First-principles data

Formula & Symmetry & System & Method & Remark & Result \\
\hline
FrRb$_{3}$Te$_{2}$ & P$\bar{4}$m2, No. 115 & neutral Te vacancy, supercell size: 24 atoms, reference: pure elements & PET-MAD-S 1.6 (machine-learned potential) & - & energy of formation 4.17 eV \\
V5W4Ru & P4/mmm & (101) surface, 8.9 Å film & GGA-PBEsol & - & density of electronic states g(E) within roughly 0.2 eV on either side of the Fermi level 0.996 states/eV per atom \\
Y2SnC & R-3m & (11-20) surface, 3.6 Å film & r²SCAN+D3(BJ) & - & work function Φ 2.71 eV \\
Co3Ni2 & R-3m & (10-11) surface, 8.5 Å film & DFT-LDA & - & density of electronic states g(E) within roughly 0.2 eV on either side of the Fermi level 1.228 states/eV per atom; spin polarisation of the electronic states near the Fermi level -72.50 %; maximum local spin moment 1.831 μB \\
Ni4Al & I4/m & - & PET-OMat-S (machine-learned potential) & - & arithmetic mean of the Voigt and Reuss shear moduli 79.40 GPa; modulus of elasticity (Hill average) 208.7 GPa; single-crystal elastic constant C11 272.4 GPa; single-crystal elastic constant C12 133.6 GPa; single-crystal elastic constant C13 154.9 GPa; single-crystal elastic constant C33 251.1 GPa \\
monoclinic zirconia & P2$_{1}$/c, No. 14 & Sb substitutional on Zr, 1/16 substitution & MACE-MPA-0 (machine-learned potential) & - & substitution energy E$_{sub}$ 6.51 eV \\
Au$_{4}$Ag$_{3}$CdIn & Cm, No. 8 & - & GGA-PBEsol & doubtful & mixing energy relative to Au$_{4}$Ag$_{3}$In$_{2}$ and Au$_{4}$Ag$_{3}$Cd$_{2}$ in the C2/m structure 4.402 meV atom⁻¹ \\
Ta$_{2}$Nb$_{2}$CrN$_{5}$ & I4mm, No. 107 & (110) face, t$_{film}$ = 6.5 Å & BEEF-vdW & not the ground state; doubtful: the cell's symmetry or starting geometry may have kept it from a lower structure & work function Φ 3.27 eV \\
ScHfN2 & R-3m & neutral Sc vacancy, 28-atom cell & HSE & - & density of electronic states g(E) within roughly 0.4 eV on either side of the Fermi level 0.170 states/eV per atom \\
YCr$_{2}$O$_{6}$ & P$\bar{3}$1m, No. 162 & Ni substitutional on Cr, 1/6 substitution & DFT-LDA & doubtful: it includes the strain energy of another functional's geometry & substitution energy E$_{sub}$ 3.75 eV \\
Cu2Al2S3Se & C2 & Pb substituting for Al, 1 in 8 & r²SCAN+SOC & - & theoretical widest gap in the density of states around E$_{F}$ 1.457 eV; theoretical HOMO-LUMO energy gap ΔE$_{HL}$ 0.000 eV \\
Al$_{2}$BP$_{2}$As & I$\bar{4}$m2, No. 119 & (100) face, t$_{film}$ = 3.6 Å & mBEEF & doubtful: it includes the strain energy of another functional's geometry & surface energy γ 0.58 J/m2 \\
Ti$_{3}$Pt$_{2}$NiGe$_{3}$ & P3m1, No. 156 & (11$\bar{2}$0) face, t$_{film}$ = 4.1 Å & DFT-LDA & doubtful: it includes the strain energy of another functional's geometry & surface energy γ 2.25 J/m2 \\
LaCoNiAs2 & Cmme & P substituting for As (4-fold site), 1 in 12 & r²SCAN & - & density of electronic states g(E) within roughly 0.4 eV on either side of the Fermi level 0.561 states/eV per atom \\
double perovskite MgLa$_{2}$GeO$_{6}$ & - & Sb substitutional on Ge, 1/7 substitution & WC & - & total magnetic moment per cell 0.999 μB; maximum local spin moment 0.257 μB \\
AuAg$_{8}$In$_{3}$ & P3m1, No. 156 & Ni substitutional on Ag (site 7 of 8), 1/32 substitution & HSE & - & density of electronic states g(E) within roughly 0.4 eV on either side of the Fermi level 0.249 states/eV per atom \\